First-principles data

| Formula | Space group | Method | Lead of parallel spins by the RPA [meV per magnetic atom] | Coupling across one anion by the RPA [meV] |
|---|---|---|---|---|
| Mg4VO5 | No. 87 | the RPA on the spins' coupling (on r2SCAN+U's orbitals) | -37 | -18.7 |